Crystal  Space group  Case  Functional  Strain normal to the (10-10) plane [%]
NiCo<sub>3</sub>Si<sub>8</sub>  R-3m  -1% biaxial strain in the (10-10) plane  PBE  0.922
ZnHg<sub>4</sub>S<sub>5</sub>  R3m  -0.8% biaxial strain in the (10-10) plane  PBE  0.882
InScN<sub>2</sub>  R-3m  -1% biaxial strain in the (10-10) plane  PBE  0.596
CrTa<sub>4</sub>C<sub>5</sub>  R-3m  -1% biaxial strain in the (10-10) plane  PBEsol  0.664
AlBNAs  R3m  -2.25% biaxial strain in the (10-10) plane  PBEsol  0.954
Ga2Al3As5  R3m  -3% biaxial strain in the (10-10) plane  PBE  1.911
MoLiN<sub>2</sub>  R3m  +1% biaxial strain in the (10-10) plane  PBE  -0.411
ScVC2  R-3m  -1.2% biaxial strain in the (10-10) plane  PBE  0.743